one Zr adatom on unsupported graphene with a divacancy whose 4 edge carbons are replaced in alternation by N and O, where it lands; r²SCAN+rVV10 (remark: this method missed its lab check); distance from the sheet's mid-plane 0.37 Å
clean p(2×2) Si(100) with tilted (buckled) surface dimers and adsorbed CF2, coverage 0.85 per nm², intact; rev-vdW-DF2//r²SCAN+rVV10 (remark: the same calculation in r2SCAN+rVV10 missed its lab check); adsorption energy (negative if bound) -2.40 eV
zinc(II) oxide (ZnO), nearest-neighbor V_{Zn}–Al_{Zn} pair, charge +1, spin 1, about Cs symmetry; HSE; net spin on all the Al atoms 0.00 electrons; net spin on all the O atoms 1.96 electrons; net spin on all the Zn atoms 0.04 electrons
H_i in a melt-quenched a-InGaZnO4 model, dT/dt = -270 K/ps during the quench, 168-atom sample no. 5; HISS + transition-state theory with r²SCAN prefactors (remark: a learned potential made the glass; the activation energy is too high, to judge by measurements; the highest saddle's energy is only estimated); activation energy of the defect's diffusivity (charge +1, 100 to 400 °C) 1.12 eV; log10 of the diffusivity's Arrhenius prefactor in cm²/s (charge +1, 100 to 400 °C) -0.5